{"formula": "Al16Pb7SrTe32", "sg": "I422", "xc": "HSEsol", "density [g/cm³]": 5.76, "E_hull (compound itself excluded from the hull) [meV/atom]": 5}
{"formula": "Ga6RhSr", "sg": "P4/mmm", "xc": "r2SCAN", "density [g/cm³]": 6.62, "E_hull (compound itself excluded from the hull) [meV/atom]": 17, "cohesive energy (E_coh) [eV atom⁻¹]": 3.53, "D(EF) [per eV per atom]": 0.33}
{"formula": "Cu9Al4", "sg": "P-43m", "xc": "r2SCAN", "density [g/cm³]": 7.04, "E_hull (compound itself excluded from the hull) [meV/atom]": -14, "cohesive energy (E_coh) [eV atom⁻¹]": 4.03, "D(EF) [per eV per atom]": 0.22, "observed": "density 6.85 g/cm³ (γ)"}
{"formula": "B2MnW2", "sg": "P4/mbm", "xc": "r2SCAN", "density [g/cm³]": 13.91, "E_hull (compound itself excluded from the hull) [meV/atom]": -56, "cohesive energy (E_coh) [eV atom⁻¹]": 6.74, "D(EF) [per eV per atom]": 0.33}
{"formula": "As4PrTh3", "sg": "Cmmm", "xc": "r2SCAN+rVV10", "density [g/cm³]": 8.70, "E_hull (compound itself excluded from the hull) [meV/atom]": 1, "D(EF) [per eV per atom]": 0.49}
{"formula": "Ca5CdO6", "sg": "C2/m", "xc": "r2SCAN", "density [g/cm³]": 4.15, "E_hull (compound itself excluded from the hull) [meV/atom]": 0, "cohesive energy (E_coh) [eV atom⁻¹]": 5.28}
{"formula": "Mg8O16V5", "sg": "P1", "xc": "r2SCAN", "density [g/cm³]": 4.00, "E_hull (compound itself excluded from the hull) [meV/atom]": 43, "cohesive energy (E_coh) [eV atom⁻¹]": 5.65}
{"formula": "Ag4In4PbTe16Zn7", "sg": "I-4", "xc": "HSEsol", "density [g/cm³]": 5.97, "E_hull (compound itself excluded from the hull) [meV/atom]": 42}
{"formula": "hexagonal La2O2S", "xc": "r2SCAN", "density [g/cm³]": 5.72, "E_hull (compound itself excluded from the hull) [meV/atom]": -121, "cohesive energy (E_coh) [eV atom⁻¹]": 6.75, "observed": "density 5730 kg/m³"}
{"formula": "Ge2Mg2Rh", "sg": "C2/m", "xc": "r2SCAN", "density [g/cm³]": 5.55, "E_hull (compound itself excluded from the hull) [meV/atom]": 36, "cohesive energy (E_coh) [eV atom⁻¹]": 3.76, "D(EF) [per eV per atom]": 0.26}
{"formula": "TaMo", "sg": "Pm-3m", "xc": "r2SCAN+rVV10", "density [g/cm³]": 13.95, "E_hull (compound itself excluded from the hull) [meV/atom]": -8, "cohesive energy (E_coh) [eV atom⁻¹]": 7.37, "D(EF) [per eV per atom]": 0.56}
{"formula": "F2O2Sr2", "sg": "C2/m", "xc": "r2SCAN", "density [g/cm³]": 4.38, "E_hull (compound itself excluded from the hull) [meV/atom]": 22, "cohesive energy (E_coh) [eV atom⁻¹]": 4.98}